Computed values

Formula & Symmetry & Case & Theory & Remark & Result \\
\hline
ordered GaTe$_{0.5}$Se$_{0.5}$ & P$\bar{6}$m2, No. 187 & - & vdW-DF2 & - & mean atomic volume 31 Å^3/atom \\
Ga$_{2}$InTeSe$_{2}$ & - & nanosheet, uniaxial strain of +3% in the sheet plane, transverse to the shortest primitive vector, no Poisson relaxation & PBEsol & doubtful & EA 4.2 eV \\
MnFe4PdCo2 & Pmmm & - & MACE-MPA-0 (machine-learned potential) & without LO-TO splitting & highest phonon wavenumber at q = 0 (without LO–TO splitting) 264 cm-1 \\
titanite-type CaGe$_{2}$O$_{5}$ & C2/c, No. 15 & - & AK13 & doubtful & hole eff. mass (directional harmonic avg.) 3.120 m₀ \\
SO2 & Aea2 & at 6 GPa & rev-vdW-DF2 & - & average electron effective mass 1.53 m₀ \\
Ag$_{2}$Ta$_{3}$ & I4/mmm, No. 139 & - & EAM (force field) & doubtful: it relaxed to a cell whose proportions differ from the given one's by over 8% & mean atomic volume 18 Å^3/atom \\
Ta$_{2}$Se$_{3}$ & P2$_{1}$/m, No. 11 & - & HISS & - & mean atomic volume 20 Å^3/atom \\
RhAuS$_{2}$ & P2/c, No. 13 & fixed AuCoS$_{2}$ cell & PBEsol+DMFT & - & highest long-lived on-site d-electron moment in the paramagnetic (PM) phase 0.000 μB; largest instantaneous d-shell moment m$_{inst}$ 1.150 μB \\
Ge$_{2}$N$_{2}$O & Imm2, No. 44 & +2% biaxial strain parallel to (100) & LDA & - & average electron effective mass 0.36 m₀ \\
Sn$_{3}$Pd$_{2}$RhY$_{2}$La & Amm2, No. 38 & - & LDA & - & density of states within about 0.2 eV of the Fermi energy 0.493 states/eV per atom \\
YbKBr$_{3}$ & Pm$\bar{3}$m, No. 221 & +1.5% biaxial strain parallel to (111) & PBEsol & doubtful & hole eff. mass (directional harmonic avg.) 1.302 m₀ \\
AuPd$_{3}$Nb$_{6}$ & Amm2, No. 38 & - & PBEsol & - & B$_{0}$ 198 GPa \\